When a tin-for-gallium substitution in beta-gallium oxide (C2/m) (octahedral Ga site, charge +1, no free-carrier scattering, 1e20 defects/cm³, 300 K, relaxation-time approximation) is calculated with r2SCAN + T-matrix and Boltzmann transport (remark: this method missed its lab check on dopants that give free carriers; the defect's scattering is probably a little low), the phonon frequency f_50 at 50% of the accumulated κph is 2.2 THz and the phonon mean free path ℓ at which the normalised accumulated κ is 50% is 81 nm.

When Ca on Si's site in 4H-SiC (P63mc) (4H polytype, quasi-cubic (k) Si site, charge +1, 3 unpaired electrons, no free-carrier scattering, 1e20 defects/cm³, 300 K, relaxation-time approximation) is calculated with PBEsol (partly with r2SCAN force constants) + T-matrix and Boltzmann transport (remark: the same calculation in r2SCAN missed its lab check on dopants that give free carriers; the defect's scattering is probably a little low; leaves out scattering by the defect's spin or reorientation; from a small supercell, whose images affect the defect strongly), the phonon frequency f_50 at 50% of the accumulated κph is 2.6 THz and the phonon mean free path ℓ at which the normalised accumulated κ is 50% is 1000 nm.

When a platinum-for-zinc substitution in indium gallium zinc oxide (R3m) (ordered model, charge +2, 2 unpaired electrons, no free-carrier scattering, 1e20 defects/cm³, 300 K, relaxation-time approximation) is calculated with HSE06 (partly with r2SCAN force constants) + T-matrix and Boltzmann transport (remark: the same calculation in r2SCAN missed its lab check on dopants that give free carriers; the defect's scattering is probably a little low; leaves out scattering by the defect's spin or reorientation; the real, disordered material conducts heat much less well), the phonon frequency f_50 at 50% of the accumulated κph is 1.4 THz and the phonon mean free path ℓ at which the normalised accumulated κ is 50% is 160 nm.

When a zinc interstitial defect in silicon (charge +1, 1 unpaired electron, no free-carrier scattering, 1e20 defects/cm³, 300 K, relaxation-time approximation) is calculated with r2SCAN + T-matrix and Boltzmann transport (remark: this method missed its lab check on dopants that give free carriers; leaves out scattering by the defect's spin or reorientation), the phonon frequency f_50 at 50% of the accumulated κph is 1.5 THz and the phonon mean free path ℓ at which the normalised accumulated κ is 50% is 1300 nm.

We ran HSE06 (partly with r2SCAN force constants) + T-matrix and Boltzmann transport on a gold-for-indium substitution in indium phosphide (neutral, 2 unpaired electrons, 1e20 defects/cm³, 300 K, relaxation-time approximation) (remark: the same calculation in r2SCAN missed its lab check; leaves out scattering by the defect's spin or reorientation; from a small supercell, whose images affect the defect strongly) and found that its phonon frequency f_50 at 50% of the accumulated κph is 2.0 THz and its phonon mean free path ℓ at which the normalised accumulated κ is 50% is 85 nm.

When molybdenum on a lattice site in germanium (neutral, 2 unpaired electrons, 1e20 defects/cm³, 300 K, relaxation-time approximation) is calculated with HSE06 (partly with r2SCAN force constants) + T-matrix and Boltzmann transport (remark: the same calculation in r2SCAN missed its lab check; leaves out scattering by the defect's spin or reorientation; from a small supercell, whose images affect the defect strongly), the phonon frequency f_50 at 50% of the accumulated κph is 1.1 THz and the phonon mean free path ℓ at which the normalised accumulated κ is 50% is 740 nm.

When a nitrogen-for-germanium substitution in zinc-blende Ge0.5Si0.5 (ordered model, neutral, 1 unpaired electron, N relaxed off the site, 1e20 defects/cm³, 300 K, relaxation-time approximation) is calculated with HSE06 (partly with r2SCAN force constants) + T-matrix and Boltzmann transport (remark: the same calculation in r2SCAN missed its lab check; leaves out scattering by the defect's spin or reorientation; from a small supercell, whose images affect the defect strongly; the real, disordered material conducts heat much less well), the phonon frequency f_50 at 50% of the accumulated κph is 1.4 THz and the phonon mean free path ℓ at which the normalised accumulated κ is 50% is 1000 nm.

We ran HSE06 (partly with r2SCAN force constants) + T-matrix and Boltzmann transport on a cadmium-for-aluminum substitution in sapphire (alumina) (charge -1, no free-carrier scattering, 1e20 defects/cm³, 300 K, relaxation-time approximation) (remark: the same calculation in r2SCAN missed its lab check on dopants that give free carriers; the defect's scattering is probably a little low; may not be converged in the phonon mesh) and found that its phonon frequency f_50 at 50% of the accumulated κph is 5.2 THz and its phonon mean free path ℓ at which the normalised accumulated κ is 50% is 33 nm.

We ran PBEsol (partly with r2SCAN force constants) + T-matrix and Boltzmann transport on interstitial B in MgO (Fm-3m) (charge +3, no free-carrier scattering, 1e20 defects/cm³, 300 K, relaxation-time approximation) (remark: the same calculation in r2SCAN missed its lab check on dopants that give free carriers; the defect's scattering is probably a little low) and found that its phonon frequency f_50 at 50% of the accumulated κph is 5.2 THz and its phonon mean free path ℓ at which the normalised accumulated κ is 50% is 31 nm.

We ran r2SCAN + T-matrix and Boltzmann transport on a zinc-for-indium substitution in c-indium oxide (C2-symmetric In site, charge -1, no free-carrier scattering, 1e20 defects/cm³, 300 K, relaxation-time approximation) (remark: this method missed its lab check on dopants that give free carriers; the defect's scattering is probably a little low) and found that its phonon frequency f_50 at 50% of the accumulated κph is 1.5 THz and its phonon mean free path ℓ at which the normalised accumulated κ is 50% is 120 nm.

When Mo on Ga's site in wurtzite GaN (P63mc) (charge +1, 2 unpaired electrons, no free-carrier scattering, 1e20 defects/cm³, 300 K, relaxation-time approximation) is calculated with HSE06 (partly with r2SCAN force constants) + T-matrix and Boltzmann transport (remark: the same calculation in r2SCAN missed its lab check on dopants that give free carriers; the defect's scattering is probably a little low; leaves out scattering by the defect's spin or reorientation; from a small supercell, whose images affect the defect strongly), the phonon frequency f_50 at 50% of the accumulated κph is 2.3 THz and the phonon mean free path ℓ at which the normalised accumulated κ is 50% is 650 nm.

When a manganese-for-aluminum substitution in aluminum nitride (charge -1, 5 unpaired electrons, no free-carrier scattering, 1e20 defects/cm³, 300 K, relaxation-time approximation) is calculated with PBEsol (partly with r2SCAN force constants) + T-matrix and Boltzmann transport (remark: the same calculation in r2SCAN missed its lab check on dopants that give free carriers; the defect's scattering is probably a little low; leaves out scattering by the defect's spin or reorientation), the phonon frequency f_50 at 50% of the accumulated κph is 3.2 THz and the phonon mean free path ℓ at which the normalised accumulated κ is 50% is 420 nm.

When a boron interstitial defect in cubic diamond (carbon) (neutral, 1 unpaired electron, 1e20 defects/cm³, 300 K, relaxation-time approximation) is calculated with PBEsol (partly with r2SCAN force constants) + T-matrix and Boltzmann transport (remark: the same calculation in r2SCAN missed its lab check; leaves out scattering by the defect's spin or reorientation; from a small supercell, whose images affect the defect strongly), the phonon frequency f_50 at 50% of the accumulated κph is 5.2 THz and the phonon mean free path ℓ at which the normalised accumulated κ is 50% is 1900 nm.

When a magnesium-for-boron substitution in boron nitride (F-43m) (charge +1, 2 unpaired electrons, no free-carrier scattering, 1e20 defects/cm³, 300 K, relaxation-time approximation) is calculated with r2SCAN + T-matrix and Boltzmann transport (remark: this method missed its lab check on dopants that give free carriers; the defect's scattering is probably a little low; leaves out scattering by the defect's spin or reorientation; rough, as its spin state depends on the k-points; sensitive to a small gap between the defect's levels), the phonon frequency f_50 at 50% of the accumulated κph is 6.4 THz and the phonon mean free path ℓ at which the normalised accumulated κ is 50% is 250 nm.

We ran HSE06 (partly with r2SCAN force constants) + T-matrix and Boltzmann transport on a tantalum-for-silicon substitution in beta-silicon nitride (charge +1, no free-carrier scattering, 1e20 defects/cm³, 300 K, relaxation-time approximation) (remark: the same calculation in r2SCAN missed its lab check on dopants that give free carriers; the defect's scattering is probably a little low; this method makes the pure crystal's conductivity far too high) and found that its phonon frequency f_50 at 50% of the accumulated κph is 6.1 THz and its phonon mean free path ℓ at which the normalised accumulated κ is 50% is 37 nm.

We ran r2SCAN + T-matrix and Boltzmann transport on interstitial Cu in zinc-blende InAs (F-43m) (charge +1, no free-carrier scattering, 1e20 defects/cm³, 300 K, relaxation-time approximation) (remark: this method missed its lab check on dopants that give free carriers; the defect's scattering is probably a little low; the host's gap nearly or wholly closes in this functional) and found that its phonon frequency f_50 at 50% of the accumulated κph is 0.94 THz and its phonon mean free path ℓ at which the normalised accumulated κ is 50% is 410 nm.

We ran PBEsol (partly with r2SCAN force constants) + T-matrix and Boltzmann transport on Mo on Ga's site in zinc-blende GaAs (F-43m) (charge +1, 2 unpaired electrons, no free-carrier scattering, 1e20 defects/cm³, 300 K, relaxation-time approximation) (remark: the same calculation in r2SCAN missed its lab check on dopants that give free carriers; the defect's scattering is probably a little low; leaves out scattering by the defect's spin or reorientation; from a small supercell, whose images affect the defect strongly) and found that its phonon frequency f_50 at 50% of the accumulated κph is 1.4 THz and its phonon mean free path ℓ at which the normalised accumulated κ is 50% is 220 nm.

We ran HSE06 (partly with r2SCAN force constants) + T-matrix and Boltzmann transport on the Al vacancy in aluminum antimonide (charge -3, no free-carrier scattering, 1e20 defects/cm³, 300 K, relaxation-time approximation) (remark: the same calculation in r2SCAN missed its lab check on dopants that give free carriers; the defect's scattering is probably a little low; the change in the bonds probably reaches beyond the atoms calculated; from a small supercell, whose images affect the defect strongly; a lower structure may have been missed; this charge state may not be the stable one) and found that its phonon frequency f_50 at 50% of the accumulated κph is 0.93 THz and its phonon mean free path ℓ at which the normalised accumulated κ is 50% is 510 nm.

We ran r2SCAN + T-matrix and Boltzmann transport on an antimony-for-tin substitution in cassiterite (tin dioxide) (charge +1, no free-carrier scattering, 1e20 defects/cm³, 300 K, relaxation-time approximation) (remark: this method missed its lab check on dopants that give free carriers; the defect's scattering is probably a little low) and found that its phonon frequency f_50 at 50% of the accumulated κph is 3.0 THz and its phonon mean free path ℓ at which the normalised accumulated κ is 50% is 80 nm.